Compound  Case  Method  Remark  log10 of the defect diffusivity in cm²/s, charge +2, 100 °C  log10 of the defect diffusivity in cm²/s, charge +2, 200 °C  log10 of the defect diffusivity in cm²/s, charge +2, 300 °C  log10 of the defect diffusivity in cm²/s, charge +2, 400 °C
vacant O site in amorphous In–Ga–Zn oxide (In:Ga:Zn = 5:1:6)  N = 162 atoms, sample 4  HSE06 (relaxed in HSE06) + transition-state theory with r2SCAN prefactors  a learned potential made the glass; not checked against measurements  -18.9  -15.2  -12.7  -11.0